First-principles data

r2SCAN predicts that Sb occupying Si sites at the coincidence-lattice interface of tetragonal WSi2(110) against N-terminated TiN(111) (one solute atom per 0.71 nm², matched at 4:9 surface cells, rotated by 0.2°, TiN strained by 1.2% and 0.4%) (remark: not checked against measurements; an idealized interface, with no sites tried inside the TiN; the fracture surfaces are metastable) has an energy change on moving a substitutional solute atom from bulk WSi2 to the TiN fracture surface of -2.06 eV.